| compound | symmetry | system | theory | result |
|---|---|---|---|---|
| monoclinic TaVO4 | P2_1/c | - | OFR2 | density of states within about 0.4 eV of the Fermi energy 0.232 states/eV per atom; degree of spin polarisation around EF 98.57 %; largest on-site spin moment 1.808 μ_B |
| rhombohedral SnInTe | R-3m | isolated sheet, 2L | r2SCAN+D3(BJ) | ionisation energy 4.9 eV |
| trigonal GaZn2Sc3 | P-3m1 | neutral point defect V_Zn, calculated in a cell of 36 atoms | hybrid DFT (HSE06) | density of states within about 0.4 eV of the Fermi energy 0.531 states/eV per atom |
| Ru2P3N | Pm | - | OFR2 | atomic volume 13 Å³ per atom |